Simulation summary

| compound | case | functional | remark | result |
|---|---|---|---|---|
| V_O + 1H defect complex in low-density a-InGaZnO4, ρ = 5.24 g cm⁻³ | q = -1, d(H–Ga) = 1.59 Å, d(H–Zn) = 1.81 Å, d_min(H···O) = 2.75 Å | r2SCAN meta-GGA | a learned potential made the glass; this method's wavenumbers just missed their lab check | maximum harmonic vibrational wavenumber of H 1799 cm-1; Bader charge on H -0.43 e |
| bare Ru(0001) | reaction [C4H9S]* + TiCl4 → Cl* + [C4H9S]TiCl3 at a full inhibitor layer of butanethiol (bound by BuSH → C4H9S* + ½ H2; 5.7 per nm²), 1.57 nm² cell, gas at 10 Pa | transition-state theory on r²SCAN+rVV10 | not checked against measurements; from a constrained structure, not a true saddle; the top may be a constrained point on the way into the layer; with estimated vibrations | Arrhenius E_a of the reaction from the adsorbed state at 250 °C 2.46 eV; lg(A/s⁻¹) for the forward reaction of the adsorbed reactant, T = 250 °C 12.1; log10 of the rate constant from the adsorbed state in s⁻¹ at 250 °C -11.7; log10 of the reaction probability per impingement at T = 250 °C -22.6 |
| WCl5 adsorbed on hydroxylated monoclinic HfO2(-111), with 2.3 terminal OH and 2.3 bridging OH per nm² | coverage 0.76 per nm², intact | HSE06-D3//r²SCAN+rVV10 | not checked against measurements; at best metastable, as a reacted form is lower in r2SCAN+rVV10; a bond of the surface opens | adsorbate binding energy E_b (more negative = stronger binding) -3.59 eV |
| m-zirconia | Zr-site W, charge +2, atom: Zr with 7 O at 2.04 to 2.22 Å, 4.0 Å from the defect | HSE06 ΔSCF on r²SCAN geometries | such values missed their lab check, which had only other elements | Zr 3d core-electron binding energy shift (ΔCEBE) relative to the pristine lattice 0.51 eV |
| OH-terminated α-cristobalite SiO2(101) bearing 4.9 single Si–OH groups per square nanometer | surface O atom (bonded to H and Si, and to Hf of the adsorbate; level with the adsorbate-free surface's top heavy atom) beside the adsorbed product of the step O-Hf(OEt)3* + H2O → O-Hf(OH)(OEt)2* + EtOH (earlier: Hf(OEt)4 monomer binds at O-H and loses OEt as EtOH), θ = 0.61 nm⁻² | r²SCAN+rVV10 | the product may have lower forms | d(O–H) 0.97 Å; d(O–Si) 1.66 Å; O–Hf bond length to the adsorbate 2.38 Å |
| amorphous Al2O3 with 7.2 OH/nm² | reaction [C6H5S]* + MoO2Cl2 → Cl* + [C6H5S]MoO2Cl at a full inhibitor layer of benzenethiol (bound by PhSH + OH* → C6H5S* + H2O; 2.7 per nm²), less one molecule per cell,, 1.11 nm² supercell, gas pressure 10 Pa | transition-state theory on r²SCAN+rVV10 | not checked against measurements; one patch of a glass that a learned potential made; the slab has a lower form; with estimated vibrations | Arrhenius activation energy for product desorption into the gas phase at 400 °C 0.69 eV; log10 of the frequency factor for desorption of the gaseous product in s⁻¹ at 400 °C 18.3; log10(k_des/s⁻¹) of the gaseous product at 400 °C 13.1 |
| otherwise H-covered Si(001)-2×1 with rebonded SB steps | reaction BH3(g) → BH2* + H* (dissociative adsorption) at the two atoms of the upper terrace's last dimer (bare Si and bare Si), 4.73 nm² cell | HSE06-D3(BJ)//r²SCAN+rVV10 | not checked against measurements | pre-reaction adsorption energy, negative when bound -2.21 eV; energy of reaction, from isolated reactants to product -2.14 eV |
| bare Mo(110) | diethyl sulfide adsorbed, 1.12 nm² cell | r²SCAN+rVV10 | - | change in the surface-normal dipole moment per cell on adsorption, positive if its positive end is on the vacuum side 0.70 e Å; work function change upon adsorption -1.16 eV; ΔZPE for adsorption 0.00 eV; entropy of adsorption in the harmonic approximation at 250 °C and 1 bar -173 J/(mol K) |